r²SCAN+rVV10 gives In substituting for Sn in α-SnO (P4/nmm) (1 in 16) a substitution energy of 0.1 eV. r²SCAN+rVV10 predicts that As incorporated on the Te sublattice in WZrS₂Te₂ (P6̄m2) (1/8 substitution) (remark: doubtful: it includes the strain energy of another functional's geometry) has a substitution energy of 0.7 eV. MACE-MPA-0 (machine-learned potential) gives Zr incorporated on the Hf sublattice in rock-salt HfC (1/16 substitution) a substitution energy of 0.4 eV. PBE predicts that I incorporated on the Se sublattice (next to 3 Sn) in a sheet of TiSn₂Se₆ (1/18 substitution) (remark: doubtful: it includes the strain energy of another functional's geometry) has a substitution energy of -0.5 eV. LDA predicts that Ag substituting for Cd in PbCdSSe (P3m1) (1 in 9) (remark: doubtful: it includes the strain energy of another functional's geometry) has a substitution energy of 1.1 eV. r2SCAN gives substitutional Li in Cu (1/27 substitution) (remark: doubtful: it includes the strain energy of another functional's geometry) a substitution energy of 0.0 eV. PET-OMat-S (machine-learned potential) gives Re incorporated on the Ta sublattice in Hf₃TaSe₇Te (P3m1) (1/4 substitution) (remark: doubtful: it includes the strain energy of another functional's geometry) a substitution energy of 1.5 eV. r2SCAN predicts that Te incorporated on the As sublattice (site 2 of 2) in Al₂PAs (Cm) (1/12 substitution) (remark: doubtful: it includes the strain energy of another functional's geometry) has a substitution energy of 1.4 eV.